HSE06 hybrid DFT run on α-quartz SiO2 (space group P3221), Sn on Si's site next to interstitial Na, charge 0, spin 1/2, about C1 symmetry finished: net spin on all the Na atoms = 0.00 electrons, net spin on all the O atoms = 0.49 electrons, net spin on all the Si atoms = 0.01 electrons, net spin on all the Sn atoms = 0.50 electrons